Simulation summary

Y₃Ni₈In in R3m by r2SCAN meta-GGA -> worst-axis ρ_0λ 22.8 ×10⁻¹⁶ Ω m²
MgInSn₄ in P2₁/c by r2SCAN meta-GGA -> worst-axis ρ_0λ 16.0 ×10⁻¹⁶ Ω m²
HfRhSn in P-62c by r2SCAN meta-GGA -> worst-axis ρ_0λ 86.5 ×10⁻¹⁶ Ω m²
RhAg₂Au₈ in C2/m by r2SCAN meta-GGA -> worst-axis ρ_0λ 17.2 ×10⁻¹⁶ Ω m²
Ca₃Mg₇Sn₄ in C2/m by r2SCAN meta-GGA -> worst-axis ρ_0λ 54.4 ×10⁻¹⁶ Ω m²
CaYPd₂ in P4/mmm by r2SCAN meta-GGA -> worst-axis ρ_0λ 13.0 ×10⁻¹⁶ Ω m²
Zr₆PtSe₂ in P-62m by r2SCAN meta-GGA -> worst-axis ρ_0λ 78.0 ×10⁻¹⁶ Ω m²
Y₂CuSi₃ in P6/mmm by r2SCAN meta-GGA -> worst-axis ρ_0λ 30.7 ×10⁻¹⁶ Ω m²